- Hf₂GeN₂O₃ in Cmc2₁: PBE (remark: doubtful: it includes the strain energy of another functional's geometry) energy of mixing from Hf3N2O3 and Ge3N2O3 in the Cmcm structure 57.98 meV/atom
- HfGe₅N₄O₆ in Cm: PBEsol (remark: doubtful: the cell and its end members may not have kept one structure) energy of mixing from Hf3N2O3 and Ge3N2O3 in the Cmcm structure 64.61 meV/atom